Computed values

Bi₂MgNa₂Sr (P4̄m2, #115)
functional: MACE-MPA-0 (machine-learned potential)
second-order elastic constant C44: 8.45 GPa
Poisson's ratio (Voigt–Reuss–Hill average): 0.298
aggregate compressional wave velocity V_P: 2.674 km/s
transverse wave speed c_T in a polycrystalline solid: 1.435 km/s
elastic Debye temperature θ_D: 146.7 K

Zn3Al5 (R-3m)
functional: MACE-MPA-0 (machine-learned potential)
second-order elastic constant C44: 24.55 GPa
Poisson's ratio (Voigt–Reuss–Hill average): 0.390
aggregate compressional wave velocity V_P: 4.682 km/s
transverse wave speed c_T in a polycrystalline solid: 1.991 km/s
elastic Debye temperature θ_D: 265.3 K

CuRuTi₄ (P4/mmm, #123)
functional: PET-OMat-S (machine-learned potential)
second-order elastic constant C44: 75.56 GPa
Poisson's ratio (Voigt–Reuss–Hill average): 0.297
aggregate compressional wave velocity V_P: 5.848 km/s
transverse wave speed c_T in a polycrystalline solid: 3.142 km/s
elastic Debye temperature θ_D: 419.6 K

CuHgSTe (R3m, #160)
functional: MACE-MPA-0 (machine-learned potential)
second-order elastic constant C44: 8.50 GPa
Poisson's ratio (Voigt–Reuss–Hill average): 0.390
aggregate compressional wave velocity V_P: 2.898 km/s
transverse wave speed c_T in a polycrystalline solid: 1.229 km/s
elastic Debye temperature θ_D: 139.4 K